1. diamond cubic silicon, interstitial Cr paired with a B substitutional (Cr_i–B_Si), charge +1, spin 2, about Cs symmetry, nucleus: Si with 1 B at 2.09 Å and 3 Si at 2.39 Å, 4.32 Å from the atom with the most spin: PBEsol on HSE06 geometries (remark: the isotropic part lacks core polarization) ²⁹Si Fermi contact term -8.32 MHz, ²⁹Si anisotropic HFCC A_aniso (A∥ = A_iso + 2A_aniso) -0.46 MHz